Simulation summary

Crystal; System; Functional; Remark; E_f (q = +2) [eV]; E_f (q = 0) [eV]
O vacancy with two H inside, in amorphous InGaZnO (cation ratio In:Ga:Zn = 1:2:1); site mean, EF set to the CBM, μ values = ½E(O2) and ½E(H2); HISS; "a learned potential made the glass; not checked against measurements"; 3.63; 3.97